Calculated properties

[DFT (r2SCAN)] silicon dangling bond with three oxygen back bonds near the interface between SiO2 and Si(001) (model 2), 2.6 Å into the amorphous SiO2 from interface 1, total charge 0, reaction: Si-H + NH3 → Si-NH2 + H2 (remark: one path at one site in one model; not checked against measurements): forward activation energy = 2.17 eV, reverse energy barrier = 2.36 eV, reaction energy ΔE_r (E_FS − E_IS) = -0.19 eV
[hybrid DFT (HSE06)] unsaturated Si bond on an Si atom bonded to one Ge, one O and one Si near the interface of HfO2/SiO2 on Si0.75Ge0.25(001) with the in-plane lattice constant of Si, 0.6 Å into the Si0.75Ge0.25 from interface 1, the upper (001) face of Si0.75Ge0.25 against SiO2, total charge 0, reaction: Si-F + H2O → Si-OH + HF (remark: one path at one site in one model; the molecule starts bonded to another atom; more than one step, with one saddle converged; not checked against measurements): forward activation energy = 3.26 eV